Simulation summary

rev-vdW-DF2//r²SCAN+rVV10 run on methyl-terminated amorphous SiO2 with residual OH (2.8 Si-CH3 and 1.4 OH per nm²), a model of SiOCH, AlCl3 adsorbed, 1.45 nm² cell (remark: not checked against measurements; one patch of a glass that a learned potential made; the slab may have a lower form) finished: molecular adsorption energy (negative if bound) = -1.24 eV